First-principles data

| formula | symmetry | case | method | result |
|---|---|---|---|---|
| Na4B2O5 | C2/c | -1% biaxial strain in the (100) plane | HSE06@PBE | calculated smallest valence-to-conduction band gap at the same k-point 5.503 eV |
| orthorhombic Ca1 O9 Pb2 Zr3 | #38 | ε_[010] = -2%, uniaxial | MACE-MPA-0 (machine-learned potential) | energy relative to the unstrained structure 3.235 meV/atom; uniaxial stress (tension positive) -3.414 GPa |
| orthorhombic C1 Co1 Fe1 Te1 | #31 | - | GGA-PBEsol | D_calc 8.000 g/cc; average nearest-neighbour interatomic distance 1.958 Å; length of lattice vector a 3.581 Å; unit-cell parameter b 6.028 Å; length of lattice vector c 4.892 Å; Co-site bond length averaged over the 3 nearest neighbours 1.878 Å |
| monoclinic S6 Se1 Te1 Ti4 | #6 | - | PBE+D3(BJ) | N(E) within ~0.4 eV of EF 0.297 states/eV per atom |